DFT results

diamond cubic Si in Fd-3m, B on Si's site next to a vacancy of Si, charge -1, spin 1, about C3v symmetry, nucleus: B with 3 Si at 2.04 Å, part of the defect, 4.16 Å from the atom with the most spin; DD-PBE0 on HSE06 geometries; isotropic ¹¹B hyperfine coupling constant: -0.69 MHz; A_dip(¹¹B) (A∥ = A_iso + 2A_dip): -0.32 MHz; ¹¹B nuclear quadrupole coupling eQV_zz/h: 3.99 MHz; N↑ − N↓ in the atom's Voronoi cell: -0.002 electrons
amorphous AlF3 (a-AlF3), reaction AlBr3* → Al vacancy + AlBr3(g) at a top Al atom (originally bonded to 5 F), 1.39 nm² surface cell; rev-vdW-DF2//r²SCAN+rVV10 (remark: not checked against measurements; a state may be metastable; one site of one small amorphous model); desorption energy of the volatile etch product: 2.45 eV